First-principles data

Q: What does DFT (r2SCAN) give for Zr2FeNiIr2Al2 (P-4m2)?
A: The maximum sphere-projected spin moment is 1.86 Bohr magnetons.

Task: estimate the DFT (r2SCAN) result for VMoPd3 (C2/m).
Answer: maximum sphere-projected spin moment 1.72 Bohr magnetons

Q: What does DFT (r2SCAN) give for MnRh12Ir3 (P4/mmm)?
A: The maximum sphere-projected spin moment is 3.77 Bohr magnetons.

Q: What does DFT (r2SCAN) give for Mn4NiZnN2 (P-6m2)?
A: The maximum sphere-projected spin moment is 3.20 Bohr magnetons and the energy of the lowest competing magnetic order relative to the lowest altermagnetic order is -267 meV per magnetic atom.

Q: What does r²SCAN+U give for MnSiF6 (R-3)?
A: The maximum sphere-projected spin moment is 4.30 Bohr magnetons.

Q: What does DFT (r2SCAN) give for V2Pd9Sb (P4/mmm)?
A: The maximum sphere-projected spin moment is 1.86 Bohr magnetons.

Task: estimate the r²SCAN+rVV10 result for CrZr3Te8 (R-3m).
Answer: maximum sphere-projected spin moment 3.10 Bohr magnetons

Task: estimate the r²SCAN+rVV10 result for Cs2Co2PtSe4 (Fmmm).
Answer: maximum sphere-projected spin moment 1.22 Bohr magnetons, mean spin-splitting energy over the uppermost 1 eV of the occupied bands 0.112 eV, avg. spin splitting (CBM to CBM + 1 eV) 0.12 eV and energy of the lowest competing magnetic order relative to the lowest altermagnetic order -0.1 meV per magnetic atom

Q: What does r²SCAN+U give for K2NpTaO6 (Fm-3m)?
A: The maximum sphere-projected spin moment is 1.84 Bohr magnetons.

Q: What does DFT (r2SCAN) give for Ti5ZnAl3 (P63/mcm)?
A: The maximum sphere-projected spin moment is 0.39 Bohr magnetons.

Task: estimate the DFT (r2SCAN) result for Zr6MnGa2 (P-62m).
Answer: maximum sphere-projected spin moment 2.43 Bohr magnetons

Task: estimate the DFT (r2SCAN) result for Gd4PdGa12 (Im-3m).
Answer: maximum sphere-projected spin moment 7.11 Bohr magnetons, mean spin-splitting energy over the uppermost 1 eV of the occupied bands 0.071 eV, avg. spin splitting (CBM to CBM + 1 eV) 0.080 eV, maximum current spin polarization 6 % and energy of the lowest competing magnetic order relative to the lowest altermagnetic order 2.0 meV per magnetic atom

Task: estimate the DFT (r2SCAN) result for Cr2CoNi3 (P2/c).
Answer: maximum sphere-projected spin moment 2.52 Bohr magnetons

Q: What does DFT (r2SCAN) give for La2FeAl3 (P63/mmc)?
A: The maximum sphere-projected spin moment is 2.85 Bohr magnetons and the energy of the lowest competing magnetic order relative to the lowest altermagnetic order is -28 meV per magnetic atom.

Task: estimate the DFT (r2SCAN) result for Sc4S (R-3m).
Answer: maximum sphere-projected spin moment 0.54 Bohr magnetons

Q: What does DFT (r2SCAN) give for MnTiN2 (Pnma)?
A: The maximum sphere-projected spin moment is 3.41 Bohr magnetons and the energy of the lowest competing magnetic order relative to the lowest altermagnetic order is -70 meV per magnetic atom.